Computed values

GaSnTe (space group R-3m), sheet, 2 layers | HSE06+D3(BJ) | mean density of states in a window of roughly ±0.2 eV centred on E_F: 0.029 states/eV per atom
RhPtPd2Ga2 (space group Pmc21) | GGA-PBEsol | mean density of states in a window of roughly ±0.4 eV centred on E_F: 0.485 states/eV per atom | arithmetic mean of the Voigt and Reuss shear moduli: 65.16 GPa | Young's modulus E in the Hill approximation: 176.5 GPa | ν_VRH: 0.354 | v_L (polycrystal): 4.775 km/s | polycrystalline shear wave velocity: 2.268 km/s
Y3Fe2B2N3 (space group I4/mmm), neutral B vacancy, 50-atom cell, from the pure elements | r²SCAN | defect formation energy: 2.57 eV
Hf4Rh3Zn (space group I4/mmm), (100) surface, 4.6 Å film | r²SCAN | mean distance to the closest neighbouring atom: 2.609 angstrom | geometric slab thickness excluding atomic radii: 2.568 angstrom | smallest interatomic separation: 2.574 angstrom
CaPd2Ag4 (space group I4/mmm), neutral Pd vacancy (V_Pd), 28-atom cell, from the pure elements | LDA (remark: doubtful: it includes the strain energy of another functional's geometry) | defect formation energy: 1.99 eV
(100) Ba2AuSe surface (space group Pmmn), 9.1 Å film | GGA-PBEsol | E_surf: 0.55 J m-2
ordered Mg0.5Cd0.5Te0.25S0.75 (space group Cm) | SOGGA | arithmetic mean of the Voigt and Reuss shear moduli: 15.36 GPa | Young's modulus E in the Hill approximation: 42.04 GPa | highest zone-center phonon frequency of the computed cell: 363.9 cm⁻¹ | mixing energy relative to MgCdTe2 and MgCdS2 in the Cm structure: 46.25 meV per atom | ν_VRH: 0.369 | v_L (polycrystal): 4.289 km/s
HfSnS4 (space group C2/m), As substituting for S (next to 2 Hf and 1 Sn), 1 in 24 | HSE06+D3(BJ) | calculated widest gap in the density of states around E_F: 0.506 eV | calculated HOMO-LUMO gap: 0.506 eV | total magnetic moment per cell: 1 μ_B | maximum local spin moment: 0.437 μ_B